At the PET-OMat-S (machine-learned potential) level, orthorhombic ZrTi2TaSi8 (C222) shows a frequency of the lowest Γ-point optical mode (negative values denote imaginary frequencies) of 107.0 1/cm.

According to PET-OMAD-S (machine-learned potential), BaCaPd4P4 (I4/mmm) has a frequency of the lowest Γ-point optical mode (negative values denote imaginary frequencies) of 70.79 1/cm.

At the PET-OMat-S (machine-learned potential) level, Ga3Al3As5Sb (P3m1) (+2% biaxial strain in the (0001) plane) shows a frequency of the lowest Γ-point optical mode (negative values denote imaginary frequencies) of 37.30 1/cm.

At the CHGNet 0.3.0 (machine-learned potential) level, L10 PdPt (P4/mmm) shows a frequency of the lowest Γ-point optical mode (negative values denote imaginary frequencies) of 82.73 1/cm.